tetragonal Hf2PdCu2 intermetallic in P4/mbm, (101) slab, 12.3 Å thick | r2SCAN meta-GGA | work function 3.73 eV